First-principles data

When B<sub>3</sub>Sb<sub>2</sub>P (No. 36) is calculated with PET-OMat-S+D3(BJ) (machine-learned potential), the atomic volume is 15.4 Å^3/atom.